First-principles data

Crystal, Space group, System, Method, Result
LaCuIn, #189, "(10-10) face, terminated by La over Cu", r2SCAN, work function 2.77 eV
EuIF, #129, -, r2SCAN+rVV10, volume 25.8 Å³/atom